First-principles data

DFT (LDA) gives monoclinic GeSi2N4 (Pm) ((100) in-plane biaxial strain of -3.6%) a mean in-plane stress, positive in tension of -16.70 GPa.
DFT-PBE predicts that Ba4HfZrTi2O12 (Amm2) (+2% biaxial strain in the (100) plane, other dimensions held) has a mean in-plane stress, positive in tension of 5.368 GPa.
DFT-PBE predicts that tetragonal HfZrTi2O8 (I-4) ((001) plane strained biaxially by +2.4%, remaining dimensions unchanged) has a mean in-plane stress, positive in tension of 11.50 GPa.
DFT-PBE predicts that YbScSi2 (Amm2) (+1.5% biaxial strain in the (100) plane, other dimensions held) has a mean in-plane stress, positive in tension of 2.449 GPa.
DFT-PBEsol predicts that hexagonal Ba2Ag2PBi (P-6m2) ((11-20) plane strained biaxially by +1.5%, remaining dimensions unchanged) has a mean in-plane stress, positive in tension of 1.411 GPa.
DFT-PBEsol predicts that hexagonal Ba2Cu2PSb (P-6m2) ((0001) in-plane biaxial strain of +2%) has a mean in-plane stress, positive in tension of 1.937 GPa.
PET-MAD-S 1.6 (machine-learned potential) predicts that InTe2 (P-3m1) (-2% biaxial strain in the (001) plane) has a mean in-plane stress, positive in tension of -1.374 GPa.
DFT-PBE gives tetragonal SrCaCu2O4 (I4/mmm) ((001) in-plane biaxial strain of -0.5%) (remark: doubtful) a mean in-plane stress, positive in tension of -1.933 GPa.